Computed values

r2SCAN+rVV10 gives Mg-doped polar orthorhombic Hf0.5Zr0.5O2 (Pca2₁) with Mg on 3.12% of cation sites and charge-compensating vacancies on 1.56% of O sites ((001) film, +2% epitaxial strain, one Zr16Hf15MgO63 SQS supercell) a crystal volume per cation-sublattice site of 34.47 Å3, a mean polar displacement of the anions from their fluorite sites of 0.249 Å and a mean biaxial stress (tension positive) of 8.0 GPa.
r2SCAN predicts that an O atom (bonded to 3 In; 3.03 Å from the defect) at an O vacancy holding one H (charge +1; as H on metal; the missing O was bonded to 2 Ga and 1 Zn; nearest metals Ga at 1.8 Å, Zn at 2.0 Å, Ga at 2.8 Å, In at 2.9 Å and In at 3.4 Å) in amorphous form of InGaZnO4 (remark: such values missed their lab check; a learned potential made the glass; includes a lasting rearrangement of the glass) has an oxygen-17 quadrupolar coupling C_Q of 6.01 MHz and a ηQ of 0.20.
ωB97X-D3(BJ) gives gaseous IrCp(CO)(NMe3)⁺ (doublet, cation of: carbonyl(cyclopentadienyl)(trimethylamine)iridium) a Hirshfeld spin density on the CO ligand of 0.10 and a Hirshfeld spin population on the trimethylamine ligand of 0.05.
HSE06 ΔSCF on r2SCAN+rVV10 geometries gives an I atom (bonded to Al of the surface) of reacted SiI4 (split into I3Si (on Al and O) and I (on Al)) on clean (0001)-oriented α-Al2O3 surface (adsorbed at an areal density of 0.73/nm²) (remark: its lab check passed, but had no case like this; other products may be lower) an I 3d5/2 core-level binding energy (CLBE, from the surface's pre-adsorption vacuum level, aligned to one measured peak) of 624.82 eV.
ωB97M-V//PBE0-D3(BJ) gives the gas-phase reaction WF4 → WF3 + F a bond dissociation enthalpy, ΔH_298 of 519.0 kJ mol⁻¹, a Gibbs energy change on reaction at 298 K and 1 bar of 475 kJ mol⁻¹, a Gibbs energy change on reaction at 500 K and 1 bar of 445 kJ mol⁻¹ and a Gibbs energy change on reaction at 700 K and 1 bar of 415 kJ mol⁻¹.
RPBE//rev-vdW-DF2 gives Ru(0001) with adsorbed CFCO (remark: the same calculation in rev-vdW-DF2 missed its lab check) a formation energy (gas-phase reference states: H2O, CH4, HF, H2) of 4.18 eV.
r2SCAN gives a substitutional cobalt impurity at the hafnium site (Co_Hf) in baddeleyite-type hafnium oxide (most stable configuration of each charge state) (remark: the supercell may bias an open shell's anisotropy; not checked against measurements) a min eig(Pij), elastic dipole tensor, q = -1, EF − E_VBM = 0 (positive for expansion) of -6.6 eV, an intermediate principal value of the elastic dipole tensor (positive = expansive) for charge state -1, Fermi level at the VBM of -1.8 eV and a maximum eigenvalue of the elastic dipole tensor Pij for q = -1 and EF = E_VBM (positive = expansive) of -0.6 eV.
r2SCAN gives a substitutional boron impurity at the silicon site (B_Si) in β-silicon nitride (P6_3/m) (net charge -1 e) (remark: such values missed their lab check; the frozen core may make Si's shifts 10 to 20% too large) an initial-state Si 2p core-level binding-energy shift relative to the perfect crystal, averaged over 2 atoms 2.8 Å from the defect center of -0.67 eV, an initial-state Si 2p core-level binding-energy shift relative to the perfect crystal, averaged over 2 atoms 2.9 Å from the defect center of -0.61 eV and an initial-state Si 2p core-level binding-energy shift relative to the perfect crystal, averaged over 4 atoms 3.0 Å from the defect center of -0.64 eV.
PBEsol on r2SCAN geometries gives an interstitial Zn atom in amorphous hydrogenated silicon carbonitride, a-SiCN:H, containing 21 at.% H (in charge state +2, EF = (E_VBM + E_CBM)/2, averaged over the most favourable site per cell) (remark: not checked against measurements; the glass is a bond-switching model; the guest binds to a flaw of the glass in some cells; the glass settled further in some cells) a solution energy relative to bulk Zn of 1.70 eV and an insertion energy relative to an isolated Zn atom of 0.12 eV.
DLPNO-CCSD(T)/CBS//B3LYP-D4 plus ωB97M-V/SMD solvation predicts that water attack on cluster-modeled SiGe (GeH3-SiH3) with Ge-Si bond rupture in aqueous solution (in neat water with 3 additional explicit waters, direct route without adduct formation) (remark: this method missed its lab check; the change with temperature is unreliable; ωB97M-V's barriers for Ge and SiGe are far above those from measured etch rates) has a log10 of the pseudo-first-order Eyring rate constant per bond in s⁻¹ at 80 °C in pure water of -19.8 and a log10 of the pseudo-first-order Eyring rate constant per bond in s⁻¹ at 160 °C in pure water of -15.0.
PBEsol ΔSCF on r2SCAN+rVV10 geometries gives a surface Al atom (bonded to 3 N, and to N of the adsorbate; level with the adsorbate-free surface's top heavy atom; one of 2 alike) beside intact adsorbed SiH(NMe2)3 on clean (10-10)-oriented AlN surface (adsorbed at an areal density of 1.08/nm²) (remark: its lab check passed, but had no case like this; at best metastable, as a reacted form is lower) a XPS chemical shift of Al 2p3/2 from the substrate component of 0.38 eV.
RPBE//rev-vdW-DF2 gives the dissociation of Ta(NH3)Cl4* into Ta(NH2)Cl4* and H* on N-terminated ε-TaN(10-11) (remark: this method puts whole depositions too far uphill; a bond is so stretched that an adsorbate may be little more than its pieces) a ΔrE for separately adsorbed species of -0.60 eV.
B2GP-PLYP-D3(BJ)//ωB97X-D3(BJ) gives the gas-phase dissociation SiF4(NMe3) → SiF4 + NMe3 (remark: not checked against measurements) a BDE(0 K) of 0.49 eV.
optB88-vdW//rev-vdW-DF2 predicts that acac* → CH3CCHC(CH3)O* + O* on Al/Sc-terminated Al3Sc(111) (acac: acetylacetonate) (remark: not checked against measurements) has a ΔrE for separately adsorbed species of -1.75 eV.
PBEsol + Boltzmann transport with a constant mean free path predicts that Ga2Li3 (R-3m) (at the r2SCAN equilibrium geometry) (remark: not checked against measurements) has a Δρ⊥/ρ0 (orbital, averaged over three axes, Bλ = 100 T·nm) of 0.86 %, a Δρ⊥/ρ0 (orbital, averaged over three axes, Bλ = 1000 T·nm) of 19 %, a longitudinal orbital magnetoresistance Δρ/ρ at Bℓ = 100 T nm, averaged over three axes of 0.34 % and a longitudinal orbital magnetoresistance Δρ/ρ at Bℓ = 1000 T nm, averaged over three axes of 13 %.
r2SCAN gives phosphorus in an interstitial position (P_i) in titanium aluminide (TiAl) (P4/mmm) (PH3/H2 atmosphere at 1 bar per gas, in the absence of compound formation) (remark: not checked against measurements; run without spin, though r2SCAN would give the crystal moments) a log₁₀ solubility of P (P/host atomic ratio) at 100 °C of -11.9, a log₁₀ solubility of P (P/host atomic ratio) at 400 °C of -6.5 and a log₁₀ solubility of P (P/host atomic ratio) at 800 °C of -3.9.
optB88-vdW//rev-vdW-DF2 gives the surface reaction CH2C_ads → CHC_ads + H_ads on Ir(111) with 7.8 × 10¹⁴ cm⁻² of preadsorbed O (surface cell area 1.03 nm²) (remark: not checked against measurements) a ΔrE for separately adsorbed species of 1.35 eV.
r2SCAN+rVV10 predicts that the reaction O-H* + Ru(EtCp)2 → O-Ru(EtCp)* + EtCpH (Ru(EtCp)2 = bis(ethylcyclopentadienyl)ruthenium) on amorphous WO3 with 4.1 OH per nm² (a model of tungsten's native oxide) (1.46 nm² cell) (remark: not checked against measurements; one patch of a glass that a learned potential made) has an E(adsorbed products) − E(separated reactants) of -0.48 eV, an overall energy change of reaction from isolated reactants to isolated products of 0.88 eV and a ΔE_des (gaseous product) of 1.36 eV.
DD-RSH-CAM gives nitrogen in an interstitial position (N_i) in α-antimony telluride (remark: this charge state isn't settled) a distance between N and its nearest neighbor Te in the -1 charge state of 2.06 Å and a distance between N and its nearest neighbor Sb in the -3 charge state of 2.08 Å.
LDA predicts that Ti-site co-substituted SrTiO3 perovskite (1 In + 1 Ta, 4-f.u. cell) (lowest-energy configuration found, zero stress, space group P1, pseudocubic axes with a ≤ b ≤ c) (remark: the same calculation in PBEsol on the r2SCAN+rVV10 structure missed its lab check) has an ion-clamped dielectric constant in the a direction of 5.23, a high-frequency relative permittivity ε∞ in the b direction of 5.26 and a high-frequency dielectric constant along c of 5.22.
r2SCAN+rVV10 predicts that free-standing rs-ZnO(110) (bulk space group Fm-3m, thickness of 16 cation layers) (nothing adsorbed on either face) (remark: not checked against measurements) has a mean bond length in cation plane 7 from each surface, averaged over both sides of 2.130 Å and a mean bond length in cation plane 8 from each surface, averaged over both sides of 2.130 Å.
harmonic transition-state theory on RPBE//rev-vdW-DF2 predicts that the reaction Al(dmap)(CH3)* → Al(CH3)* + dmap* on Al/Ni-terminated NiAl(110) (dmap: 1-dimethylamino-2-propoxide) (remark: no saddle was found on the path) has a base-10 logarithm of the forward reaction rate constant in s⁻¹ at 200 °C of 3.8, a base-10 logarithm of the forward reaction rate constant in s⁻¹ at 300 °C of 5.7, a base-10 logarithm of the forward reaction rate constant in s⁻¹ at 400 °C of 7.0 and a log10 of the site-normalized backward rate constant in s⁻¹ at unit coverages, 300 °C of 11.9.
HSE06 on r2SCAN+rVV10 geometries gives P21/c Hf0.5Zr0.5O2 with 3.12% of the cations replaced by Ca, charge-balanced by O vacancies at 1.56% site concentration (film constrained in plane to the (001) net of the polar phase, biaxially strained by 0%, own lowest-energy orientation, alloy modeled by one Zr16Hf15CaO63 SQS) (remark: not checked against measurements) a calculated bandgap energy (counting any defect levels) of 5.35 eV.
PBE0-D3(BJ)//ωB97X-D3(BJ) gives the NH⁺ + O + 2e⁻ channel in electron ionization of gaseous HNO (remark: not checked against measurements; a ground state's spin is unsure) a thermochemical threshold at 0 K of 18.62 eV.